Simulation summary

lead nickel fluoride Pb₂NiF₆ [P3̄m1], in the unit cell of Ba₂NiF₆
functional: MN15
calculated energy gap: 7.14 eV

tantalum molybdenum oxide Ta₂MoO₈ [Cmm2]
functional: WC
calculated energy gap: 1.28 eV

intermetallic IrAg₇ [Fm3̄m]
functional: hybrid DFT (HSE06)
calculated energy gap: 0.00 eV

epsilon-Au₃In, shear strain of +1.5% between the [010] and [100] directions
functional: DFT (LDA)
calculated energy gap: 0.00 eV